Calculated properties

[LDA] tetragonal Hf₄RhCu (P4/mmm): DOS near E_F (about ±0.4 eV) = 0.714 states/eV per atom
[N12] scheelite-type YVO₄(101) surface, 4.6-Å-thick slab: electron affinity (EA) = 3.40 eV
[LDA] La4NS3Cl3 (P63mc), Ge substituting for N, 1 in 4: calculated largest energy gap near the Fermi level = 1.243 eV, calculated highest occupied to lowest unoccupied eigenvalue gap = 0.000 eV
[r²SCAN+SOC] orthorhombic Pt₄ZnCd₂Al (Fmm2) (remark: doubtful: it includes the strain energy of another functional's geometry): Pt₄Zn₃Al–Pt₄Cd₃Al mixing energy (I4/mmm endmembers as reference) = 50.97 meV per atom